Calculated properties

Si–Ge bond-breaking step for Si(OSiH₃)₃-GeH₃ + HF₂⁻ in aqueous solution (cluster model of the SiGe underlying the native oxide), 3 further explicit waters, etchant at 1 mol/L, associative path
functional: ωB97M-V/C-PCM//B3LYP-D4
remark: this method missed its lab check; the change with temperature is unreliable; B3LYP-D4 and ωB97M-V disagree, so the saddle may be misplaced; ωB97M-V's barriers for Ge and SiGe are far above those from measured etch rates
common logarithm of the transition-state theory (TST) rate per bond per second in 1 molar etchant at 80 °C: 1.7

gaseous RhClBr2, name: dibromochlororhodium
functional: B2GP-PLYP-D3(BJ)//ωB97X-D3(BJ)
remark: not checked against measurements; a ground state's spin is unsure; spin-contaminated
vertical electron affinity (VEA): 2.74 eV